{"compound": "AgCdInS3", "space_group": "Cm", "system": "yttrium on the cadmium site", "method": "DFT-HSE06", "(+1/0) donor level above the valence band [eV]": 1.23, "(+1/0) donor level below the conduction band [eV]": 0.02}
{"compound": "sphalerite-type CdTe", "system": "silver–phosphorus defect pair (Ag_Cd–P_Te)", "method": "DFT-r2SCAN", "(−1/−2) double acceptor level above the valence band [eV]": 0.65}
{"compound": "InGa2As3", "space_group": "Cc", "system": "silicon on the gallium site, 4a site at (0.0, 0.42, -0.0)", "method": "DFT-HSE06", "(+1/0) donor level above the valence band [eV]": 1.01, "(+1/0) donor level below the conduction band [eV]": 0.00}
{"compound": "monoclinic ZrO2", "system": "germanium–germanium defect pair (Ge_Zr–Ge_Zr)", "method": "DFT-HSE06", "(+1/0) donor level above the valence band [eV]": 0.73, "(+1/0) donor level below the conduction band [eV]": 4.47, "(0/−2) transition level above the valence band [eV]": 3.70, "(0/−2) transition level below the conduction band [eV]": 1.51, "(−2/−4) transition level above the valence band [eV]": 4.11, "(−2/−4) transition level below the conduction band [eV]": 1.09}
{"compound": "alpha-TeO2", "system": "hydrogen interstitial", "method": "r2SCAN with HSE06 band edges", "remark": "further charges may be stable", "(+1/−1) transition level above the valence band [eV]": 3.04, "(+1/−1) transition level below the conduction band [eV]": 1.12}
{"compound": "K2LiInAs2", "space_group": "Cmce", "system": "magnesium on the lithium site", "method": "r2SCAN+rVV10 with HSE06 band edges", "(+1/0) donor level above the valence band [eV]": 1.40, "(+1/0) donor level below the conduction band [eV]": 0.02}
{"compound": "LiNbO3-type MgTiO3", "space_group": "R3c", "system": "Nb on Ti's site", "method": "r2SCAN with HSE06 band edges", "(+1/0) donor level above the valence band [eV]": 4.35, "(+1/0) donor level below the conduction band [eV]": 0.76}
{"compound": "BaSr2F6", "space_group": "I4/mmm", "system": "hydrogen interstitial", "method": "DD-RSH-CAM", "(+1/−1) transition level above the valence band [eV]": 8.34, "(+1/−1) transition level below the conduction band [eV]": 4.14}
{"compound": "chalcopyrite AgGaS2", "system": "sulfur on the gallium site", "method": "r2SCAN with HSE06 band edges", "(+1/0) donor level above the valence band [eV]": 0.57, "(+1/0) donor level below the conduction band [eV]": 1.68, "(0/−1) acceptor level above the valence band [eV]": 1.11, "(0/−1) acceptor level below the conduction band [eV]": 1.13}
{"compound": "TiAs2O7", "space_group": "C2/c", "system": "interstitial arsenic", "method": "DD-RSH-CAM", "(+5/+3) transition level above the valence band [eV]": 2.30, "(+5/+3) transition level below the conduction band [eV]": 4.14, "(+3/+1) transition level above the valence band [eV]": 4.41, "(+3/+1) transition level below the conduction band [eV]": 2.04}
{"compound": "zircon-type HfSiO4", "system": "hafnium–oxygen divacancy (V_Hf–V_O)", "method": "DFT-HSE06", "remark": "the host may rearrange around v_Hf–v_O(+2)", "(+2/0) transition level above the valence band [eV]": 1.20, "(+2/0) transition level below the conduction band [eV]": 6.04}
{"compound": "M-fergusonite LuNbO4", "system": "lutetium-site vacancy", "method": "r2SCAN with HSE06 band edges", "remark": "further charges may be stable", "(+2/+1) double donor level above the valence band [eV]": 1.12, "(+2/+1) double donor level below the conduction band [eV]": 4.11, "(+1/0) donor level above the valence band [eV]": 1.21, "(+1/0) donor level below the conduction band [eV]": 4.02, "(0/−1) acceptor level above the valence band [eV]": 1.30, "(−1/−3) transition level above the valence band [eV]": 1.33}